Q: What does SevenNet-0+D3(BJ) (machine-learned potential) give for a neutral Sr vacancy (V_Sr) (12-fold site) in Sr8BaAs6 (R-3, #148) (30-atom cell, from the pure elements) (remark: doubtful: it relaxed to a cell whose proportions differ from the given one's by over 8%)?
A: The E_form is 2.46 eV.

Task: estimate the HSE06 result for a neutral Sr vacancy (V_Sr) (4-fold site) in InZnSr4 (P4/mmm, #123) (24-atom cell, from the pure elements) (remark: doubtful: it includes the strain energy of another functional's geometry).
Answer: E_form 1.31 eV

Q: What does HSE06 give for a neutral Y vacancy (V_Y) in Cu2YAs2 (P-3m1, #164) (30-atom cell, from the pure elements) (remark: doubtful: it includes the strain energy of another functional's geometry)?
A: The E_form is 5.82 eV.

Task: estimate the r2SCAN+SOC result for a neutral Zn-on-Ca antisite (Zn_Ca) in Zn2CaSrAs3 (P-1, #2) (28-atom cell, from the pure elements) (remark: doubtful: it includes the strain energy of another functional's geometry).
Answer: E_form 3.38 eV